Simulation summary

AsP3 in Cm
functional: PBE+D3(BJ)
formation energy per atom: 0.0 eV atom⁻¹

AlNbO4 in Cmmm, No. 65
functional: MACE-MPA-0 (machine-learned potential)
formation energy per atom: -2.9 eV atom⁻¹

Pd3Li in Pm-3m, No. 221
functional: PBE
formation energy per atom: -0.3 eV atom⁻¹

Mn2SO3 in Pmc2_1, No. 26
functional: PBEsol
formation energy per atom: -1.3 eV atom⁻¹